compound, symmetry, measured, method, result
CaMg3Si4O12, "C2, No. 5", -, r2SCAN+rVV10, density 3.24 g/cc; formation energy with respect to competing phases 17 meV per atom; E_coh 6.22 eV atom⁻¹
hafnium titanium nitride (Hf2TiN), "P63/mmc, No. 194", -, r2SCAN meta-GGA, density 10.76 g/cc; formation energy with respect to competing phases 146 meV per atom; E_coh 6.49 eV atom⁻¹; electronic density of states at the Fermi level N(EF) 0.83 per eV per atom
LiSc3Ru2 intermetallic, "P-3m1, No. 164", -, r2SCAN meta-GGA, density 5.62 g/cc; formation energy with respect to competing phases 52 meV per atom; E_coh 4.79 eV atom⁻¹; electronic density of states at the Fermi level N(EF) 0.51 per eV per atom
wolframite-type magnesium molybdate, -, -, r2SCAN meta-GGA, density 4.69 g/cc; formation energy with respect to competing phases 6 meV per atom; E_coh 5.60 eV atom⁻¹
Sc3SbTe3, "I4132, No. 214", -, r2SCAN+rVV10, density 5.34 g/cc; formation energy with respect to competing phases 8 meV per atom; E_coh 4.62 eV atom⁻¹; electronic density of states at the Fermi level N(EF) 0.06 per eV per atom
gadolinium bismuth bromide (GdBiBr6), "C2, No. 5", -, r2SCAN+rVV10, density 4.98 g/cc; formation energy with respect to competing phases 13 meV per atom; E_coh 3.42 eV atom⁻¹
yttrium zirconium nitride (YZr5N6), "C2/m, No. 12", -, r2SCAN meta-GGA, density 7.02 g/cc; formation energy with respect to competing phases 22 meV per atom; E_coh 7.05 eV atom⁻¹; electronic density of states at the Fermi level N(EF) 0.31 per eV per atom
Ag2In2TeSe3, "C2, No. 5", -, r2SCAN meta-GGA, density 5.70 g/cc; formation energy with respect to competing phases 7 meV per atom; E_coh 3.04 eV atom⁻¹
Y3Zr(PO4)4, "P1, No. 1", -, r2SCAN meta-GGA, density 4.56 g/cc; formation energy with respect to competing phases 106 meV per atom; E_coh 6.32 eV atom⁻¹
γ-Sr2GeSe4, -, "density = 4.66 g/cm³ (orthorhombic, calculated from lattice parameters)", r2SCAN+rVV10, density 4.64 g/cc; formation energy with respect to competing phases -12 meV per atom; E_coh 4.18 eV atom⁻¹
alpha-ThSi2-type lanthanum digermanide, -, "density = 7.059 g/cm³ (α-ThSi2 type, pycnometric)", r2SCAN meta-GGA, density 6.52 g/cc; formation energy with respect to competing phases 12 meV per atom; E_coh 4.64 eV atom⁻¹; electronic density of states at the Fermi level N(EF) 0.39 per eV per atom
Zr3AsTe3, "P21/m, No. 11", -, r2SCAN+rVV10, density 6.69 g/cc; formation energy with respect to competing phases 20 meV per atom; E_coh 5.22 eV atom⁻¹; electronic density of states at the Fermi level N(EF) 0.46 per eV per atom
cobalt nickel silicide (Co2NiSi2), "Pmma, No. 51", -, r2SCAN meta-GGA, density 6.85 g/cc; formation energy with respect to competing phases 87 meV per atom; E_coh 5.03 eV atom⁻¹; electronic density of states at the Fermi level N(EF) 0.43 per eV per atom
MgZr63 intermetallic, "Im-3m, No. 229", -, DFT (PBEsol), density 6.78 g/cc; formation energy with respect to competing phases 54 meV per atom; electronic density of states at the Fermi level N(EF) 1.58 per eV per atom
wurtzstannite CZTS, -, "Cu2ZnSnS4 (kesterite, I-4): density = 4.56 g/cm³", r2SCAN+rVV10, density 4.66 g/cc; formation energy with respect to competing phases 12 meV per atom; E_coh 3.78 eV atom⁻¹
rubidium sodium oxide (RbNaO), "P4/nmm, No. 129", -, r2SCAN+rVV10, density 3.96 g/cc; formation energy with respect to competing phases -17 meV per atom; E_coh 2.87 eV atom⁻¹